{"formula": "orthorhombic Cu21SiGe2", "sg": "Immm", "xc": "WC", "remark": "doubtful: it includes the strain energy of another functional's geometry", "enthalpy of mixing ΔH_mix from the Fm-3m end members Cu7Si and Cu7Ge [meV atom⁻¹]": -0.364}